Computed values

According to OFR2, ScV3O6 in R3 (remark: doubtful: it includes the strain energy of another functional's geometry) has a heat of formation of -2.73 eV/atom.